Calculated properties

formula; space group; system; theory; a-axis lattice constant [Å]; unit-cell parameter b [Å]; length of lattice vector c [Å]; average distance from the dopant site to its 3 nearest neighbors [Å]; relative change in mean atomic volume [%]
BaH2O7Br2; C2/c; Br-site S (S_{Br}), 1 out of 4; HSE06; 12.95; 8.087; 9.050; 1.471; -0.584